DFT results

Within DFT-PBEsol, Rh2MgSrGe2 in P4mm, #99 is found to have a density of states within about 0.4 eV of the Fermi energy of 0.404 states/eV per atom.
Within DFT-HSE06, a W_Si center (next to 6 Co and 3 Ti) in CoTiSi in P31m, #157 (1 out of 9) is found to have a density of states within about 0.4 eV of the Fermi energy of 0.352 states/eV per atom.
Within MS-PBEl, Al3CuY2 in P3m1, #156 is found to have a density of states within about 0.4 eV of the Fermi energy of 0.463 states/eV per atom.
A neutral Ti_V center in VTi2B2 in P4/mbm, #127 (30-atom simulation cell) was studied in DFT (LDA), where its density of states within about 0.4 eV of the Fermi energy equals 0.907 states/eV per atom.
A C_N center (next to 4 Ti and 2 Zr) in Ti3Zr2HfN6 in P2/m, #10 (1 out of 12) was studied in DFT-r2SCAN, where its density of states within about 0.4 eV of the Fermi energy equals 0.390 states/eV per atom.
Within GAM, a neutral S_Se center (site 2 of 3) in Ta2Hf2S5Se3 in P3m1, #156 (36-atom simulation cell) is found to have a density of states within about 0.4 eV of the Fermi energy of 0.343 states/eV per atom.
Within HSE12s+SOC, Bi substituting for Te (next to 2 Ge, 3 In and 1 Sn) in In2SnGeTe4 in P2/m (12.5% Bi) is found to have a density of states within about 0.4 eV of the Fermi energy of 0.372 states/eV per atom.
Within HISS, Ti3MoAl2 in P-3m1 is found to have a density of states within about 0.4 eV of the Fermi energy of 0.289 states/eV per atom.
A neutral Ir-on-W antisite in W2Ir9Pd in P4/mmm (48-atom cell) was studied in DFT-HSE06, where its density of states within about 0.4 eV of the Fermi energy equals 0.493 states/eV per atom.
A neutral V_Ge center (next to 2 Ge and 2 Sn) in Sn4SiGe3 in Pmm2, #25 (32-atom simulation cell) was studied in DFT-PBEsol, where its density of states within about 0.4 eV of the Fermi energy equals 0.249 states/eV per atom.
Within DFT (LDA), Fe substituting for Pt (next to 1 S, 1 Se and 4 Te) in Pt4SSe4Te3 in P1 (1 in 8) is found to have a density of states within about 0.4 eV of the Fermi energy of 0.410 states/eV per atom, an electron spin polarization in an energy window around EF of -17.19 %, a net magnetic moment of the simulation cell (spin only) of 1.234 μ_B and a largest local magnetic moment (spin contribution) of 1.347 μ_B.
A neutral V_Co center in Al3Co2 in I4/mmm, #139 (25-atom simulation cell) was studied in DFT-PBEsol, where its density of states within about 0.4 eV of the Fermi energy equals 0.429 states/eV per atom, its electron spin polarization in an energy window around EF equals 4.05 %, its net magnetic moment of the simulation cell (spin only) equals 2.621 μ_B and its largest local magnetic moment (spin contribution) equals 0.566 μ_B.
An In_Mo center in rhombohedral molybdenum diboride (In doping level: 25%) was studied in r2SCAN+SOC, where its density of states within about 0.4 eV of the Fermi energy equals 0.266 states/eV per atom.
RuBC in Amm2, #38 was studied in DFT-r2SCAN, where its density of states within about 0.4 eV of the Fermi energy equals 0.595 states/eV per atom, its Voigt–Reuss–Hill shear modulus equals 167.0 GPa, its Young's modulus (Voigt–Reuss–Hill average) equals 422.5 GPa, its polycrystalline Poisson's ratio ν (Hill average) equals 0.265, its polycrystalline P-wave velocity equals 8.295 km s⁻¹ and its isotropic aggregate VS equals 4.690 km s⁻¹.
FeCo2NiB4 in Pm was studied in OFR2, where its density of states within about 0.4 eV of the Fermi energy equals 0.383 states/eV per atom.
Within r2SCAN+SOC, a Cu_Rh center in AuRh3La2 in R-3m, #166 (1 out of 12) is found to have a density of states within about 0.4 eV of the Fermi energy of 0.614 states/eV per atom.
A neutral Cu vacancy in Ca3Pt3Cu in Cmcm (42-atom cell) was studied in DFT-r2SCAN, where its density of states within about 0.4 eV of the Fermi energy equals 0.381 states/eV per atom.
Within GAM, Ru2In3Pb in Fmmm is found to have a density of states within about 0.4 eV of the Fermi energy of 0.625 states/eV per atom.
A Hf_Sc center in Ga8RhSc2 in Cmmm, #65 (1 out of 6) was studied in DFT (LDA), where its density of states within about 0.4 eV of the Fermi energy equals 0.330 states/eV per atom.
Within WC, a neutral Sc_Cu center in CuPdSc2 in P4/mmm, #123 (32-atom simulation cell) is found to have a density of states within about 0.4 eV of the Fermi energy of 0.877 states/eV per atom.
Within DFT-PBEsol, Rh2W in P21/m, #11 is found to have a density of states within about 0.4 eV of the Fermi energy of 0.708 states/eV per atom.
Within DFT (LDA), InCu4Au in F-43m, #216 is found to have a density of states within about 0.4 eV of the Fermi energy of 0.330 states/eV per atom.
A neutral C_N center in Nb3TiC2N2 in I4/mmm, #139 (32-atom simulation cell) was studied in DFT-PBEsol, where its density of states within about 0.4 eV of the Fermi energy equals 0.390 states/eV per atom.
Within DFT (LDA), a W_Co center in B2 FeCo (1 out of 16) is found to have a density of states within about 0.4 eV of the Fermi energy of 1.200 states/eV per atom, an electron spin polarization in an energy window around EF of -59.17 %, a net magnetic moment of the simulation cell (spin only) of 63.73 μ_B and a largest local magnetic moment (spin contribution) of 2.518 μ_B.